When Ge on Si's site next to P on Si's site in β-Si3N4 [P63/m] (net spin 1 μB at charge 0 and 0 μB at charge -1, in a metastable form at charge -1) is calculated with DD-r2SCAN (remark: one charge is never the lowest (negative U); such values missed their lab check), the PL band width W(0 K) for hole capture by the -1 state is 0.68 eV.
When the Au_Si-Mn_i complex in Si (total magnetic moment 4 μB for q = 0 and 5 μB for q = -1) is calculated with DD-r2SCAN (remark: such values missed their lab check), the PL FWHM (0 K, electron capture, initial charge 0) is 0.09 eV and the PL band width W(0 K) for hole capture by the -1 state is 0.10 eV.
We ran DD-r2SCAN on the point defect Zr_i in monoclinic ZrO2 (total magnetic moment 1 μB for q = +3 and 0 μB for q = +2) (remark: such values missed their lab check) and found that its PL FWHM (0 K, electron capture, initial charge +3) is 0.43 eV.